- Bi3SbSe6, sheet: GGA-PBE (remark: doubtful) valence band maximum below the vacuum level 5.8 eV